Tl2MnSnCl6 in R-3 by BEEF-vdW (remark: not the ground state) -> highest spin moment of any atom 4.417 μ_B
Sr₂FeAuO₆ in R-3, #148, (11-20) surface plane, thickness t = 5.6 Å by r2SCAN meta-GGA (remark: not the ground state) -> highest spin moment of any atom 2.401 μ_B
Mn₃Ir in Pm-3m, #221, (111) surface plane, thickness t = 8.2 Å by rev-vdW-DF2 (remark: doubtful: the cells may be in different spin or electronic states, so their differences needn't come from the stated change) -> highest spin moment of any atom 0.687 μ_B
Ni₂Ge₃O₈ in C2/m, #12, (100) surface plane, thickness t = 14.1 Å by r2SCAN meta-GGA -> highest spin moment of any atom 1.681 μ_B
MnCr₂GeS₆ in R3, #146 by r2SCAN meta-GGA -> highest spin moment of any atom 4.340 μ_B
Ga₁₅NiSb₁₆ in I-43m, #217 by r2SCAN+rVV10 (remark: doubtful: the moment doesn't fit the electron count, so bands are partly filled on this k-mesh) -> highest spin moment of any atom 0.881 μ_B
Cs2TlMnCl6 in Fm-3m, (110) surface, 7.5 Å film by r2SCAN+rVV10 -> highest spin moment of any atom 3.742 μ_B
orthorhombic gadolinium scandate by r2SCAN meta-GGA -> highest spin moment of any atom 6.754 μ_B